| crystal | symmetry | case | theory | remark | result |
|---|---|---|---|---|---|
| ZnSe | F-43m | interstitial Cu at the coherent twin boundary on (111), a rotation twin, charge +1 | r²SCAN | - | Bader charge of Cu (on the lowest site in the fault) 0.39 e; distance from Cu to its nearest atom (on the lowest site in the fault) 2.478 Å; Bader charge of Cu (far from the fault) 0.39 e; distance from Cu to its nearest atom (far from the fault) 2.479 Å |
| bcc W | - | substitutional In impurity neighboring a W vacancy, in the lowest form on its migration path | RPBE | the same calculation in PBEsol missed its lab check | lowest principal value of the elastic dipole (positive if it expands the crystal) -8.6 eV; middle principal value of the elastic dipole (positive if it expands the crystal) -0.5 eV; highest principal value of the elastic dipole (positive if it expands the crystal) -0.5 eV |
| InGaZnO4 (indium gallium zinc oxide) | P2/m | Zn-site vacancy neighboring a H interstitial defect, Ga and Zn ordered in rows, charge 0, spin 1/2, about C1 symmetry, nucleus: Ga with 5 O at 1.87 to 2.11 Å, 1.89 Å from the atom with the most spin | HSE | this charge is never the stable one; the isotropic part lacks core polarization | principal ⁶⁹Ga hyperfine value (smallest in size) -92.3 MHz; principal ⁶⁹Ga hyperfine value (middle in size) -93.5 MHz; principal ⁶⁹Ga hyperfine value (largest in size) -95.7 MHz |
| gas-phase reaction IrF5 + H2 → IrHF4 + HF | - | - | transition-state theory on PBE0-D3(BJ) | not checked against measurements; oxidative addition wasn't searched | log10 of the rate per molecule in s⁻¹ under 100 Pa of the co-reactant (200 °C) 4.1; log10 of the rate per molecule in s⁻¹ under 100 Pa of the co-reactant (300 °C) 3.9; log10 of the rate per molecule in s⁻¹ under 100 Pa of the co-reactant (400 °C) 3.9 |
| Si(100)-(2×1) with one OH and one H coadsorbed on each dimer in a non-alternating arrangement along the row | - | surface Si atom (bonded to H and 2 Si, and to C of the adsorbate; 1.4 Å below the adsorbate-free surface's top heavy atom) beside reacted C2H4 (inserted into a surface Si-Si bond), coverage 0.85 per nm² | PBEsol ΔSCF on r2SCAN+rVV10 geometries | other products may be lower | core-level Si 2p3/2 binding energy (from the vacuum level of the adsorbate-free surface, calibrated to one measured line) 104.03 eV; core-level Si 2p3/2 binding-energy shift (relative to the substrate's own line) 0.32 eV |
| the aqueous cleavage of the Si-H bond of SiH(GeH3)F-H (a cluster model of SiGe) by OH⁻ | - | 3 further explicit waters, etchant at 1 mol/L, associative path | r2SCAN-D4/SMD//B3LYP-D4 | this method missed its lab check | Gibbs energy of the reactant complex relative to the separated reactants (25 °C) 32.2 kJ/mol; Gibbs energy of the first intermediate relative to the separated reactants (adduct, 25 °C) -19.4 kJ/mol; Gibbs energy of the second intermediate relative to the separated reactants (with the bond broken and a new group on the center, 25 °C) 3.8 kJ/mol; Gibbs energy of the product complex relative to the separated reactants (25 °C) -104.1 kJ/mol |
| HfO2 (hafnium oxide) | Pca21 | H interstitial defect, charge +1, C1 symmetry, atom: the defect's H, with 1 O and 2 Hf as neighbours | r²SCAN | - | distance H···O (to the nearest acceptor that the O-H faces) 1.97 Å; distance O···O (to the nearest acceptor that the O-H faces) 2.69 Å; angle O-H···O (to the nearest acceptor that the O-H faces) 129 degrees |
| SiH2Cl2/hydroxylated wz-ZnO(0001) with a bridging OH coverage of 5.6 nm⁻² | - | coverage 0.92 per nm², reacted: split into SiH2Cl (on O) and Cl (on Zn), 1 Si-Cl bond opened | rev-vdW-DF2//r2SCAN+rVV10 | not checked against measurements; the slab has an unscreened polarization field; other products may be lower | reactive adsorption energy from the gas (negative if exothermic) -2.92 eV |